Computed values

Calculations on substitutional Co on the Si site in Si2 Ta1 (space group #180) with DFT (PBEsol) (remark: not checked against measurements; it's magnetic in only some functionals) yield a formation energy above that of the most favorable Co site, at the Ta-rich extreme where the formation energy of a native defect falls to zero of 0.00 eV, a formation energy above that of the most favorable Co site, at the Si-rich extreme where the formation energy of a native defect falls to zero of 3.24 eV and an E_f − E_f,min for Co sites at mid-range chemical potentials of 0.13 eV.